Computed values

Calculations on an O atom (bonded to 3 In and 1 Ga; 2.97 Å from the defect) at an O vacancy (charge 0; the missing O was bonded to 2 In, 1 Ga and 1 Zn; nearest metals Ga at 1.6 Å, In at 1.9 Å, Zn at 2.0 Å, In at 2.3 Å and In at 3.6 Å) in melt-quenched amorphous InGaZnO4 (quench rate 270 K/ps) with DFT-r2SCAN (remark: such values missed their lab check; a learned potential made the glass) yield a ¹⁷O quadrupolar coupling constant C_Q of 2.13 MHz and an electric field gradient asymmetry parameter of 0.75.